{"compound": "AuCuSr4", "space_group": "#123", "method": "PET-OMat-S (machine-learned potential)", "enthalpy of formation [eV atom⁻¹]": -0.23}
{"compound": "MoRh2Zn", "space_group": "P4/mmm", "method": "r2SCAN", "enthalpy of formation [eV atom⁻¹]": -0.34}